Calculated properties

β-phase Si<sub>3</sub>N<sub>4</sub> (0001) facet with areal densities [Cl] = 6.0 nm⁻² and [NH] = 6.0 nm⁻², tricarbonyl(2,3-dimethylbutadiene)ruthenium adsorbed, A = 1.50 nm² per cell by r2SCAN+rVV10 -> closest O···Cl contact, O of the molecule to Cl of the surface 3.17 Å, net QTAIM (Bader) charge of the adsorbed species -0.01 e